1. barium cadmium fluoride BaCd2F6 (Immm, #71): r2SCAN meta-GGA (remark: without LO-TO splitting) maximum zone-center phonon frequency (no LO-TO splitting) 385 cm⁻¹
2. titanium rhodium arsenide TiRhAs (P-62m, #189): PET-OMat-S (machine-learned potential) wavenumber of the lowest-lying optical phonon at the Brillouin zone centre (negative if imaginary) 75.22 cm⁻¹
3. RaS2 (C2/c), -1.6% biaxial strain in the (001) plane: HSE06 hybrid DFT average volume per atom 31.5 Å³/atom
4. calcium copper zinc phosphide Ca3Cu2Zn2P4 (P-3m1, #164), [0001] axis strained uniaxially by -1.5%: WC (remark: doubtful: the gap is so narrow that the bands may be crossed or inverted) calculated direct band gap 0.177 eV
5. MgAl2GeN4 (Pm, #6): r2SCAN meta-GGA calculated direct band gap 2.784 eV
6. V-Ta compound VTa3 (P4/mmm, #123): HSE06 hybrid DFT formation enthalpy 0.06 eV/atom
7. GeSi5C5Sn (P3m1, #156), under an applied pressure of 10 GPa: optB88-vdW electronic density of states near the Fermi level (within about 0.4 eV) 0.109 states/eV per atom
8. barium lead sulfide BaPb2S3 (Immm, #71): DFT (PBEsol) formation enthalpy -1.09 eV/atom